Formula  System  Theory  Remark  Result
Pca2_1 Hf$_{0.5}$Zr$_{0.5}$O$_2$ (011) slab in vacuum (16 cation layers)  P$_s$ along c, interleaved Hf and Zr atomic layers, nothing adsorbed  r2SCAN+rVV10  not checked against measurements; it may have no barrier to the lower form; only metastable  cation Bader charge averaged over cation layer 1 (layer 1 at the positive polar face) 2.59 e; cation Bader charge averaged over cation layer 2 (layer 1 at the positive polar face) 2.66 e; cation Bader charge averaged over cation layer 3 (layer 1 at the positive polar face) 2.66 e; cation Bader charge averaged over cation layer 4 (layer 1 at the positive polar face) 2.67 e; cation Bader charge averaged over cation layer 5 (layer 1 at the positive polar face) 2.67 e; cation Bader charge averaged over cation layer 6 (layer 1 at the positive polar face) 2.67 e
freestanding (101)-oriented tetragonal HfO$_2$ (P42/nmc) thin film with a thickness of 8 cation layers  planes indexed using lattice constants 3.6, 3.6, 5.2 Å, after adsorption of 4 H$_2$O on each face of the 45 Å² cell  r2SCAN+rVV10  not checked against measurements; it may have no barrier to the lower form; only metastable  average net cation charge from Bader analysis in cation layer 1 from the surface, mean of both surfaces 2.67 e; average net cation charge from Bader analysis in cation layer 2 from the surface, mean of both surfaces 2.68 e; average net cation charge from Bader analysis in cation layer 3 from the surface, mean of both surfaces 2.67 e; average net cation charge from Bader analysis in cation layer 4 from the surface, mean of both surfaces 2.68 e